DFT results

* clean (110) facet of W, reaction Mo(cht)(CO)3 → C10H7MoO3* + H* (by C-H scission; Mo(cht)(CO)3 = tricarbonyl(cycloheptatriene)molybdenum) at a full inhibitor layer of butanal (bound by butanal → C4H7O* + ½ H2; 4.0 per nm²), less one molecule per cell,, at a gas pressure of 10 Pa, in a 1.48 nm² simulation cell: transition-state theory on rev-vdW-DF2//r2SCAN+rVV10 (remark: not checked against measurements; the inhibitors move aside, over an unknown barrier; with estimated vibrations) log10(k/s⁻¹) from the adsorbed state at 250 °C -13.2
* 4H-SiC(0001) with each outermost Si atom capped by a single OH, reaction O-H* + HfCp(NMe2)3 → O-Hf(NMe2)3* + CpH (HfCp(NMe2)3 = (cyclopentadienyl)tris(dimethylamido)hafnium), at a gas pressure of 10 Pa, in a 0.98 nm² simulation cell: transition-state theory on ωB97M-V//r2SCAN+rVV10 (remark: r2SCAN+rVV10 missed its lab check on sticking probabilities; on the hexagonally stacked one of this polytype's two terraces; the saddle may be that of another motion; with estimated vibrations) log10(k/s⁻¹) from the adsorbed state at 250 °C -8.8
* pristine NiAl(110), reaction Ru(dmbd)(CO)3 → C9H9O3Ru* + H* (by C-H scission; Ru(dmbd)(CO)3 = tricarbonyl(2,3-dimethylbutadiene)ruthenium), at a gas pressure of 10 Pa, in a 0.92 nm² simulation cell: transition-state theory on optB88-vdW//r2SCAN+rVV10 (remark: r2SCAN+rVV10 missed its lab check on sticking probabilities; other bonds change too; the adsorbed molecule has a nearly broken bond; with estimated vibrations) log10(k/s⁻¹) from the adsorbed state at 250 °C 2.4
* O-precovered Mo(110) (θ = 0.5 ML, threefold hollows, 2×1 structure), reaction Ru(dmbd)(CO)3 → C9H9O3Ru* + H* (by C-H scission, on the surface's metal atoms; Ru(dmbd)(CO)3 = tricarbonyl(2,3-dimethylbutadiene)ruthenium), at a gas pressure of 10 Pa, in a 1.12 nm² simulation cell: transition-state theory on r2SCAN+rVV10 (remark: this method missed its lab check on sticking probabilities; includes a rearrangement of the surface) log10(k/s⁻¹) from the adsorbed state at 250 °C -2.6
* amorphous HfO2 surface with an OH density of 6.7 nm⁻², reaction [C4H10O3Si]H* + HfCl4 → [C4H10O3Si]HfCl3* + HCl at a full inhibitor layer of butyltrihydroxysilane (bound by Si(nBu)(OH)3 + OH* → SiC4H11O3* + H2O; 4.2 per nm²), at a gas pressure of 10 Pa, in a 1.19 nm² simulation cell: transition-state theory on HSE06-D3(BJ)//r2SCAN+rVV10 (remark: not checked against measurements; from a constrained structure, not a true saddle; one patch of a glass that a learned potential made; the products lie above the transition state; the reference layer relaxed to a lower form; with estimated vibrations) log10(k/s⁻¹) from the adsorbed state at 250 °C 5.9, log10 γ (γ = reaction probability per collision) at 250 °C -5.5
* bare Pt(111), reaction Hf(NMe2)4 → C8H23HfN4* + H* (by C-H scission; Hf(NMe2)4 = tetrakis(dimethylamido)hafnium) at a full inhibitor layer of butylphosphonic acid (bound by BuPO3H2 → PC4H10O3* + ½ H2; 4.8 per nm²), less one molecule per cell,, 1.67 nm² cell, gas at 10 Pa: transition-state theory on optB88-vdW//r2SCAN+rVV10 (remark: not checked against measurements; the reference layer relaxed to a lower form; with estimated vibrations) log10(k/s⁻¹) from the adsorbed state at 250 °C -7.7
* H-passivated Si(110) with a single H bonded to every outermost Si atom, reaction GeCl4 → GeCl3* + Cl* (opening one of the surface's Si-Si bonds), at a gas pressure of 10 Pa, in a 1.25 nm² simulation cell: transition-state theory on optB88-vdW//r2SCAN+rVV10 (remark: r2SCAN+rVV10 missed its lab check on sticking probabilities; a lower path may exist; a structure isn't fully relaxed; with estimated vibrations) log10(k/s⁻¹) from the adsorbed state at 250 °C -14.0
* OH-terminated disordered RuO2 layer on Ru(0001) at 3.8 OH/nm², modelling native ruthenium oxide, reaction RuCpEt(CO)2 → Ru(C5H5)Et(CO)* + CO* (RuCpEt(CO)2 = dicarbonyl(cyclopentadienyl)(ethyl)ruthenium), at a gas pressure of 10 Pa, in a 1.57 nm² simulation cell: transition-state theory on rev-vdW-DF2//r2SCAN+rVV10 (remark: this method missed its lab check on sticking probabilities; its electronic state is in doubt; one patch of a glass that a learned potential made; with estimated vibrations) log10(k/s⁻¹) from the adsorbed state at 250 °C 1.3
* clean (0001) facet of Ru, reaction [C5H7O2]* + RuCpEt(CO)2 → [C5H7O2]Ru(C5H5)Et(CO)* + CO (RuCpEt(CO)2 = dicarbonyl(cyclopentadienyl)(ethyl)ruthenium) at a full inhibitor layer of acetylacetone (enol) (bound by Hacac → C5H7O2* + ½ H2; 2.5 per nm²), less one molecule per cell,, at a gas pressure of 10 Pa, in a 1.57 nm² simulation cell: transition-state theory on r2SCAN+rVV10 (remark: not checked against measurements; from a constrained structure, not a true saddle; with estimated vibrations) log10(k/s⁻¹) from the adsorbed state at 250 °C 2.0
* pristine TiN(100), reaction Ru(cymene)(chd) → Ru(cymene)* + chd* (Ru(cymene)(chd) = (1,3-cyclohexadiene)(p-cymene)ruthenium) at a full inhibitor layer of butanethiol (bound by BuSH → C4H9S* + ½ H2; 5.6 per nm²), less one molecule per cell,, at a gas pressure of 10 Pa, in a 1.78 nm² simulation cell: transition-state theory on optB88-vdW//r2SCAN+rVV10 (remark: not checked against measurements; from a constrained structure, not a true saddle; the reference layer relaxed to a lower form; with estimated vibrations) log10(k/s⁻¹) from the adsorbed state at 250 °C -71.4
* clean (111) facet of Cu, reaction AlMe2(OiPr) → C5H12AlO* + H* (by C-H scission; AlMe2(OiPr) = isopropoxodimethylaluminium) at a full inhibitor layer of acetylacetone (enol) (bound by Hacac → C5H7O2* + ½ H2; 2.7 per nm²), at a gas pressure of 10 Pa, in a 1.48 nm² simulation cell: transition-state theory on r2SCAN+rVV10 (remark: not checked against measurements; the inhibitors move aside, over an unknown barrier; with estimated vibrations) log10(k/s⁻¹) from the adsorbed state at 250 °C -5.7
* AlN(0001), with NH2 on three in four of the top Al atoms and NH3 on the rest, carrying the product of Ru(chd)(CO)3 → Ru(chd)(CO)2* + CO, reaction Ru(chd)(CO)2* + H2 → RuH(CO)2(chd·H)*, at a gas pressure of 10 Pa, in a 1.00 nm² simulation cell: transition-state theory on rev-vdW-DF2//r2SCAN+rVV10 (remark: not checked against measurements; the polar slab has an unscreened field; the surface rearranged as it relaxed) log10(k/s⁻¹) from the adsorbed state at 250 °C 8.9
* amorphous SiO2 with 4.1 OH per nm², reaction O-[C3H9Si]* + Mo(MeCp)(CO)2(NO) → O-Mo(CO)2(NO)* + [C3H9Si]MeCp (Mo(MeCp)(CO)2(NO) = dicarbonyl(methylcyclopentadienyl)(nitrosyl)molybdenum) at a full inhibitor layer of (dimethylamino)trimethylsilane (bound by SiMe3(NMe2) + H* → SiC3H9* + C2H7N; 2.8 per nm²), 1.45 nm² cell, gas at 10 Pa: transition-state theory on HSE06-D3(BJ)//r2SCAN+rVV10 (remark: not checked against measurements; from a constrained structure, not a true saddle; one patch of a glass that a learned potential made; the slab has a lower form; with estimated vibrations) log10(k/s⁻¹) from the adsorbed state at 250 °C -29.5
* a-Si3N4 slab terminated by NH2 (4.3 nm⁻²) and NH (4.3 nm⁻²), reaction N-H* + Hf(NMe2)4 → N-Hf(NMe2)3* + HNMe2 (Hf(NMe2)4 = tetrakis(dimethylamido)hafnium) at a full inhibitor layer of octylphosphonic acid (bound by OctPO3H2 + NH2* → PC8H18O3* + NH3; 4.3 per nm²), at a gas pressure of 10 Pa, in a 1.16 nm² simulation cell: transition-state theory on optB88-vdW//r2SCAN+rVV10 (remark: not checked against measurements; from a constrained structure, not a true saddle; its edge-sharing tetrahedra may be unusually reactive; one patch of a glass that a learned potential made; other bonds change too; the slab has a lower form; with estimated vibrations) log10(k/s⁻¹) from the adsorbed state at 250 °C -114.5
* amorphous Al2O3 surface with an OH density of 7.2 nm⁻², reaction O-H* + AlMe2(OiPr) → O-AlMe2* + iPrOH (AlMe2(OiPr) = isopropoxodimethylaluminium) at a full inhibitor layer of (dimethylamino)trimethylsilane (bound by SiMe3(NMe2) + H* → SiC3H9* + C2H7N; 2.7 per nm²), at a gas pressure of 10 Pa, in a 1.11 nm² simulation cell: transition-state theory on HSE06-D3(BJ)//r2SCAN+rVV10 (remark: not checked against measurements; one patch of a glass that a learned potential made; the slab has a lower form; the top may be a constrained point on the way into the layer; with estimated vibrations) log10(k/s⁻¹) from the adsorbed state at 250 °C 2.7, log10 of the reverse rate constant in s⁻¹ at 250 °C 2.6, log10 γ (γ = reaction probability per collision) at 250 °C -6.9
* H-covered Si0.5Ge0.5(100)-(2×1) in which both atoms of every dimer carry one H each, reaction MoO2Cl2 → MoO2Cl* + Cl* (opening one of the surface's Si-Ge bonds), at a gas pressure of 10 Pa, in a 1.22 nm² simulation cell: transition-state theory on optB88-vdW//r2SCAN+rVV10 (remark: r2SCAN+rVV10 missed its lab check on sticking probabilities; one random arrangement of the alloy; with estimated vibrations) log10(k/s⁻¹) from the adsorbed state at 250 °C -1.5
* amorphous MoO3, OH coverage 4.1 nm⁻² (native MoOx model), reaction C6H11O* + H2 → C6H12O + H* at a full inhibitor layer of 3-hexyne (bound by hexyne + H* → C6H11*; 2.7 per nm²), at a gas pressure of 10 Pa, in a 1.46 nm² simulation cell: transition-state theory on HSE06-D3(BJ)//r2SCAN+rVV10 (remark: r2SCAN+rVV10 missed its lab check on layers' densities and losses; one patch of a glass that a learned potential made; with estimated vibrations) log10(k/s⁻¹) from the adsorbed state at 250 °C -10.6
* native oxide of Co metal (wurtzite CoO(0001) model, 5.7 bridging OH groups per nm²), reaction C4H12NSi* + H2 → C4H13NSi + H* at a full inhibitor layer of bis(dimethylamino)dimethylsilane (bound by SiMe2(NMe2)2 + H* → SiC4H12N* + C2H7N; 2.8 per nm²), at a gas pressure of 10 Pa, in a 1.40 nm² simulation cell: transition-state theory on rev-vdW-DF2//r2SCAN+rVV10 (remark: r2SCAN+rVV10 missed its lab check on layers' densities and losses; a higher saddle may lie on the way; this method nearly closes the oxide's gap; with estimated vibrations) log10(k/s⁻¹) from the adsorbed state at 250 °C -11.2
* unpassivated (010)-oriented NiSi (Pnma axes, with b the smallest lattice constant), reaction MoO2Cl2 → MoOCl2* + O* at a full inhibitor layer of butanethiol (bound by BuSH → C4H9S* + H*; 4.4 per nm²), less one molecule per cell,, at a gas pressure of 10 Pa, in a 1.13 nm² simulation cell: transition-state theory on optB88-vdW//r2SCAN+rVV10 (remark: not checked against measurements; from a constrained structure, not a true saddle; the rate leaves out the wait in a deeper state, so may be far too fast; the reference layer relaxed to a lower form; the slab has a lower form; the top may be a constrained point on the way into the layer; with estimated vibrations) log10(k/s⁻¹) from the adsorbed state at 400 °C 9.1
* amorphous TiO2 with 4.1 OH per nm², carrying the product of O-H* + MoO2Br2 → O-MoO2Br* + HBr, reaction MoO2Br* + H2 → MoHOBr(OH)*, 1.46 nm² cell, gas at 10 Pa: transition-state theory on ωB97M-V//r2SCAN+rVV10 (remark: not checked against measurements; one patch of a glass that a learned potential made; the precursor's own reaction is doubtful; with estimated vibrations) log10(k/s⁻¹) from the adsorbed state at 250 °C -7.1
* clean (111) facet of Rh, reaction Hf(NMe2)4 → Hf(NMe2)3* + NMe2* (Hf(NMe2)4 = tetrakis(dimethylamido)hafnium) at a full inhibitor layer of aniline (bound by aniline → C6H6N* + ½ H2; 3.0 per nm²), at a gas pressure of 10 Pa, in a 0.99 nm² simulation cell: transition-state theory on rev-vdW-DF2//r2SCAN+rVV10 (remark: not checked against measurements; an unconfirmed saddle; its electronic state is in doubt; r2SCAN+rVV10's magnetism here may be an artefact; the inhibitors move aside, over an unknown barrier; with estimated vibrations) log10(k/s⁻¹) from the adsorbed state at 250 °C -6.4
* hydroxylated ZrO2(-111) in the monoclinic phase, with 4.5 bridging OH/nm², reaction [C6H5N]H* + Zr(NMe2)4 → [C6H5N]Zr(NMe2)3* + HNMe2 (Zr(NMe2)4 = tetrakis(dimethylamido)zirconium) at a full inhibitor layer of aniline (bound by aniline + OH* → C6H6N* + H2O; 2.3 per nm²), less one molecule per cell,, at a gas pressure of 10 Pa, in a 1.33 nm² simulation cell: transition-state theory on optB88-vdW//r2SCAN+rVV10 (remark: not checked against measurements; with estimated vibrations) log10(k/s⁻¹) from the adsorbed state at 250 °C 1.3